Computed values

Q: What does r2SCAN give for CaBi₂IrO₈ in Cmmm, #65?
A: The cell volume per atom is 13.7 A^3/atom.

Q: What does r2SCAN give for Ba2CuTaS6 in P-3m1?
A: The cell volume per atom is 22.7 A^3/atom.

Q: What does r2SCAN give for TiV₃C₂As₂ in P3m1, #156?
A: The cell volume per atom is 12.1 A^3/atom.

Task: estimate the r2SCAN result for TbHoO2(CN2) in P3m1.
Answer: cell volume per atom 13.9 A^3/atom

Q: What does r2SCAN give for Ca₂Au₉Zn₂Sn in C222, #21?
A: The cell volume per atom is 19.3 A^3/atom.

Q: What does r²SCAN+rVV10 give for Ra₃USe₇ in Imm2, #44?
A: The cell volume per atom is 32.5 A^3/atom.

Q: What does r2SCAN give for Sr₂Au₃Ga₄Ge in P4̄m2, #115?
A: The cell volume per atom is 21.4 A^3/atom.

Q: What does r²SCAN+rVV10 give for Ca₂La₄Sb₃O₂ in I4/mmm, #139?
A: The cell volume per atom is 27.6 A^3/atom.

Task: estimate the r²SCAN+U result for Rb₂PuI₄Br₂ in C2/m, #12.
Answer: cell volume per atom 43.1 A^3/atom

Q: What does r²SCAN+rVV10 give for BaCdGeS₄ in Fdd2, #43?
A: The cell volume per atom is 26.4 A^3/atom.

Task: estimate the r²SCAN+rVV10 result for Y₆WTe₂ in P6̄2m, #189.
Answer: cell volume per atom 27.7 A^3/atom

Q: What does r²SCAN+rVV10 give for CsLaSn₂Br₈ in P1̄, #2?
A: The cell volume per atom is 37.6 A^3/atom.